Nb2FePt9 in P4/mmm, tetragonal; DFT (r2SCAN); Vzz at the Nb nucleus -0.46 ×10²¹ V/m²; asymmetry parameter of the electric field gradient at Nb 0.46; abs(CQ) for Nb 3.56 MHz; position of the highest-frequency peak in the niobium NQR spectrum 0.583 MHz; Vzz at the Fe nucleus 12.1 ×10²¹ V/m²; asymmetry parameter of the electric field gradient at Fe 0.05
Ba3Sr2InAl5 in P-6m2, hexagonal; DFT (r2SCAN); Al 3p orbital occupancy per atom 2.6; centroid of the occupied Al 3p PDOS (EF = 0) -2.30 eV